Computed values

Calculations on K2Te2 [#55] with r2SCAN+rVV10 with independent particles and HSE06's gap, at long wavelengths yield a long-wavelength birefringence in the independent-particle approximation of 1.022 and a static refractive index in the independent-particle approximation of 2.61. Calculations on Ta2V4O9 [#150] with r2SCAN+U with independent particles and r2SCAN+U's gap, at long wavelengths yield a long-wavelength birefringence in the independent-particle approximation of 0.047 and a static refractive index in the independent-particle approximation of 2.69. Calculations on CuFeO2 [I-4m2] with r2SCAN+U with independent particles and r2SCAN+U's gap, at long wavelengths yield a long-wavelength birefringence in the independent-particle approximation of 0.064 and a static refractive index in the independent-particle approximation of 2.41. Calculations on Zn7Al2O14H14Br6F4 [#2] with r2SCAN+rVV10 with independent particles and HSE06's gap, at long wavelengths yield a long-wavelength birefringence in the independent-particle approximation of 0.733 and a static refractive index in the independent-particle approximation of 1.91. Calculations on TiVO3 [#148] with r2SCAN+U with independent particles and r2SCAN+U's gap, at long wavelengths yield a long-wavelength birefringence in the independent-particle approximation of 0.173 and a static refractive index in the independent-particle approximation of 3.07. Calculations on InBO2 [#187] with r2SCAN+rVV10 with independent particles and HSE06's gap, at long wavelengths yield a long-wavelength birefringence in the independent-particle approximation of 0.580 and a static refractive index in the independent-particle approximation of 2.46. With r2SCAN+rVV10 with independent particles and HSE06's gap, at long wavelengths, we obtain for ordered MgTe0.5S0.5 [#194] a long-wavelength birefringence in the independent-particle approximation of 0.006 and a static refractive index in the independent-particle approximation of 2.55. Calculations on gamma-GeTe [#62] with r2SCAN+rVV10 with independent particles and HSE06's gap, at long wavelengths yield a long-wavelength birefringence in the independent-particle approximation of 0.506 and a static refractive index in the independent-particle approximation of 6.87. Experimentally, GeTe (R3m) has a refractive index of 6 (polycrystal, 298 K, zero-frequency limit, electronic part only). With r2SCAN+U with independent particles and r2SCAN+U's gap, at long wavelengths, we obtain for La5Mo2O12 [#5] a long-wavelength birefringence in the independent-particle approximation of 0.161 and a static refractive index in the independent-particle approximation of 2.19. With r2SCAN+U with independent particles and r2SCAN+U's gap, at long wavelengths, we obtain for TbCuO3 [#62] a long-wavelength birefringence in the independent-particle approximation of 0.213 and a static refractive index in the independent-particle approximation of 3.37. Calculations on Ca3IrO6 [#148] with r2SCAN with independent particles and HSE06's gap, at long wavelengths yield a long-wavelength birefringence in the independent-particle approximation of 0.067 and a static refractive index in the independent-particle approximation of 2.21. With r2SCAN with independent particles and HSE06's gap, at long wavelengths, we obtain for MoO2Cl2 [R32] a long-wavelength birefringence in the independent-particle approximation of 0.231 and a static refractive index in the independent-particle approximation of 2.01.